{"formula": "rock-salt caesium iodide", "xc": "HSE06@PBE", "theoretical Eg^dir [eV]": 4.944, "experiment": "CsI (Pm-3m): band gap = 6.2 eV"}
{"formula": "CrMoC2", "sg": "R-3m", "case": "at 9 GPa", "xc": "DFT-PBE", "V/N [A^3/atom]": 9.3}